Computed values

intermetallic AgAu3Sn (#15) by DFT (PBEsol) => bulk modulus B 127 GPa
Sn3GeS4Se4 (#6) by rVV10 => bulk modulus B 36 GPa
K4Ag2Au2Se3S (#44) by MACE-MPA-0 (machine-learned potential) => bulk modulus B 32 GPa
Ti6C5 (C2/m) by PET-OMat-S (machine-learned potential) => bulk modulus B 202 GPa
Pb4SnSeTe4 (#166) by DFT (PBEsol) => bulk modulus B 47 GPa
Ca2Zn2SiGe (#187) by DFT (PBEsol) => bulk modulus B 57 GPa
intermetallic Mn6Fe2Co (#71) by PET-OMat-S (machine-learned potential) => bulk modulus B 184 GPa
Nb4CrFeB4 (P4/m) by DFT (PBEsol) => bulk modulus B 270 GPa
CaPbTeS (P4/mmm) by MACE-MPA-0 (machine-learned potential) => bulk modulus B 45 GPa
Cd4FeOSe4 (#82) by CHGNet 0.3.0 (machine-learned potential) => bulk modulus B 50 GPa
Cs4BeP2 (cesium beryllium phosphide) (#166) by HSE06 hybrid DFT => bulk modulus B 15 GPa
Ge2HfTiO6 (#160) by MACE-MPA-0 (machine-learned potential) => bulk modulus B 99 GPa
LiScPdGe (F-43m) by DFT (PBEsol) => bulk modulus B 110 GPa
SrCa2N2 (strontium calcium nitride) (#164) by PET-OMat-S (machine-learned potential) => bulk modulus B 62 GPa
ScPt2Ge (Cmcm) by HSE06 hybrid DFT => bulk modulus B 174 GPa
InAlS3 (indium aluminum sulfide) (#12) by rVV10 => bulk modulus B 32 GPa
ordered Sr1.5Ca0.5Zn (#123) by DFT (PBEsol) => bulk modulus B 22 GPa
RbKZn2P2 (rubidium potassium zinc phosphide) (#164) by DFT (PBEsol) => bulk modulus B 40 GPa
HfTiSi4 (F222) by DFT (PBEsol) => bulk modulus B 150 GPa
Ca3SbBr3 (Pm-3m) by SevenNet-0 (machine-learned potential) => bulk modulus B 34 GPa
Y2Cu2O2SeS (#74) by DFT (PBEsol) => bulk modulus B 96 GPa
intermetallic MgInBi (#216) by PET-OMAD-S (machine-learned potential) => bulk modulus B 35 GPa
intermetallic MgAu7Al2 (#139) by PET-MAD-S 1.6 (machine-learned potential) => bulk modulus B 103 GPa
Sc2BiO2 (I4/mmm) by DFT (PBEsol) => bulk modulus B 85 GPa
Ga6PNAs3Sb (#6) by PET-OMat-S (machine-learned potential) => bulk modulus B 64 GPa
FrZnAs (francium zinc arsenide) (#187) by DFT (PBEsol) => bulk modulus B 33 GPa
Zr3C2 (zirconium carbide) (#71) by DFT (PBEsol) => bulk modulus B 169 GPa
YTa3N6 (yttrium tantalum nitride) (#11) by DFT (PBEsol) => bulk modulus B 259 GPa
intermetallic Sc3RuAl3Sn2 (#189) by SevenNet-l3i5 (machine-learned potential) => bulk modulus B 87 GPa
intermetallic Ba2Ag3GaAl4 (#115) by DFT (PBEsol) => bulk modulus B 60 GPa
intermetallic Ir3Zn7 (#12) by MACE-MPA-0 (machine-learned potential) => bulk modulus B 143 GPa
intermetallic BaMgAg2In2 (#164) by PET-OMat-S (machine-learned potential) => bulk modulus B 40 GPa